Computed values

formula, theory, remark, distance to the nearest As atom (at the easiest hop's saddle) [Å], height above the clean surface's outermost atom (at the easiest hop's saddle) [Å], Bader charge (at the easiest hop's saddle) [e], magnitude of its Hirshfeld spin moment (at the easiest hop's saddle) [μB]
one adsorbed Si atom on the bare (110) surface of InAs, r2SCAN+rVV10, a lower site may have been missed, 2.37, 1.51, 0.38, 0.00